formula, case, theory, remark, ¹⁷O quadrupolar coupling constant C_Q [MHz], ηQ
amorphous InGaZnO4 of low density (4.75 g/cm³), "O atom (bonded to 2 In, 1 Ga and 1 Zn; 2.59 Å from the defect) at an O vacancy (charge 0; the missing O was bonded to 3 In and 1 Ga; nearest metals In at 2.0 Å, Ga at 2.0 Å, In at 2.2 Å, In at 2.5 Å and Zn at 3.5 Å)", r²SCAN, such values missed their lab check; a learned potential made the glass, -2.14, 0.62